Crystal	Case	Functional	Result
isolated system of one neutral indium atom and one neutral antimony atom	lowest-energy spin-unrestricted solution found	scalar-relativistic r²SCAN	expectation value of the total spin-squared operator S² at r = 0.8 Å 2.01; expectation value of the total spin-squared operator S² at r = 0.9 Å 0.59; expectation value of the total spin-squared operator S² at r = 1 Å 0.00; expectation value of the total spin-squared operator S² at r = 1.1 Å 0.00; expectation value of the total spin-squared operator S² at r = 1.2 Å 0.00; expectation value of the total spin-squared operator S² at r = 1.3 Å 0.00
isolated system of one neutral magnesium atom and one neutral rhenium atom	lowest-energy spin-unrestricted solution found	scalar-relativistic r²SCAN	expectation value of the total spin-squared operator S² at r = 1.2 Å 0.78; expectation value of the total spin-squared operator S² at r = 1.3 Å 0.80; expectation value of the total spin-squared operator S² at r = 1.4 Å 3.78; expectation value of the total spin-squared operator S² at r = 1.5 Å 3.82; expectation value of the total spin-squared operator S² at r = 1.6 Å 3.93; expectation value of the total spin-squared operator S² at r = 1.8 Å 4.01
isolated system of one neutral gallium atom and one neutral niobium atom	lowest-energy spin-unrestricted solution found	scalar-relativistic r²SCAN	expectation value of the total spin-squared operator S² at r = 2.2 Å 12.01; expectation value of the total spin-squared operator S² at r = 2.4 Å 12.01
isolated system of one neutral lithium atom and one neutral antimony atom	lowest-energy spin-unrestricted solution found	scalar-relativistic r²SCAN	expectation value of the total spin-squared operator S² at r = 0.35 Å 0.00; expectation value of the total spin-squared operator S² at r = 0.4 Å 0.00; expectation value of the total spin-squared operator S² at r = 0.45 Å 0.00; expectation value of the total spin-squared operator S² at r = 0.5 Å 0.00; expectation value of the total spin-squared operator S² at r = 0.6 Å 0.00; expectation value of the total spin-squared operator S² at r = 0.7 Å 0.00
isolated system of one neutral iron atom and one neutral iodine atom	lowest-energy spin-unrestricted solution found	scalar-relativistic r²SCAN	expectation value of the total spin-squared operator S² at r = 1.3 Å 3.76; expectation value of the total spin-squared operator S² at r = 1.4 Å 3.77; expectation value of the total spin-squared operator S² at r = 1.5 Å 3.77; expectation value of the total spin-squared operator S² at r = 1.6 Å 3.77; expectation value of the total spin-squared operator S² at r = 1.8 Å 3.77; expectation value of the total spin-squared operator S² at r = 2 Å 3.78
isolated system of one neutral rubidium atom and one neutral technetium atom	lowest-energy spin-unrestricted solution found	scalar-relativistic r²SCAN	expectation value of the total spin-squared operator S² at r = 0.8 Å 0.00; expectation value of the total spin-squared operator S² at r = 0.9 Å 0.00; expectation value of the total spin-squared operator S² at r = 1 Å 0.00; expectation value of the total spin-squared operator S² at r = 1.1 Å 2.01; expectation value of the total spin-squared operator S² at r = 1.2 Å 2.01; expectation value of the total spin-squared operator S² at r = 1.3 Å 2.01
isolated system of one neutral arsenic atom and one neutral cesium atom	lowest-energy spin-unrestricted solution found	scalar-relativistic r²SCAN	expectation value of the total spin-squared operator S² at r = 0.3 Å 2.01; expectation value of the total spin-squared operator S² at r = 0.35 Å 0.00; expectation value of the total spin-squared operator S² at r = 0.4 Å 2.00; expectation value of the total spin-squared operator S² at r = 0.45 Å 1.00; expectation value of the total spin-squared operator S² at r = 0.5 Å 2.01; expectation value of the total spin-squared operator S² at r = 0.6 Å 6.01
isolated system of one neutral manganese atom and one neutral barium atom	lowest-energy spin-unrestricted solution found	scalar-relativistic r²SCAN	expectation value of the total spin-squared operator S² at r = 1.3 Å 0.75; expectation value of the total spin-squared operator S² at r = 1.4 Å 0.75; expectation value of the total spin-squared operator S² at r = 1.5 Å 0.76; expectation value of the total spin-squared operator S² at r = 1.6 Å 0.76; expectation value of the total spin-squared operator S² at r = 1.8 Å 3.87; expectation value of the total spin-squared operator S² at r = 2 Å 4.12
isolated system of one neutral chromium atom and one neutral lanthanum atom	lowest-energy spin-unrestricted solution found	scalar-relativistic r²SCAN	expectation value of the total spin-squared operator S² at r = 2.2 Å 4.65
an isolated pair of neutral Rh and Pb atoms	lowest electronic state found, spin-unrestricted	scalar-relativistic r²SCAN	expectation value of the total spin-squared operator S² at r = 0.4 Å 0.76; expectation value of the total spin-squared operator S² at r = 0.45 Å 0.75; expectation value of the total spin-squared operator S² at r = 0.5 Å 1.75; expectation value of the total spin-squared operator S² at r = 0.6 Å 0.75; expectation value of the total spin-squared operator S² at r = 0.7 Å 0.76; expectation value of the total spin-squared operator S² at r = 0.8 Å 0.76
an isolated pair of neutral Fe and Ge atoms	lowest electronic state found, spin-unrestricted	scalar-relativistic r²SCAN	expectation value of the total spin-squared operator S² at r = 1.2 Å 2.05; expectation value of the total spin-squared operator S² at r = 1.3 Å 2.05; expectation value of the total spin-squared operator S² at r = 1.4 Å 2.06; expectation value of the total spin-squared operator S² at r = 1.5 Å 2.10; expectation value of the total spin-squared operator S² at r = 1.6 Å 2.18; expectation value of the total spin-squared operator S² at r = 1.8 Å 2.64
isolated system of one neutral sulfur atom and one neutral technetium atom	lowest-energy spin-unrestricted solution found	scalar-relativistic r²SCAN	expectation value of the total spin-squared operator S² at r = 1.2 Å 0.76; expectation value of the total spin-squared operator S² at r = 1.3 Å 0.75; expectation value of the total spin-squared operator S² at r = 1.4 Å 0.75; expectation value of the total spin-squared operator S² at r = 1.5 Å 0.76; expectation value of the total spin-squared operator S² at r = 1.6 Å 8.76; expectation value of the total spin-squared operator S² at r = 1.8 Å 8.76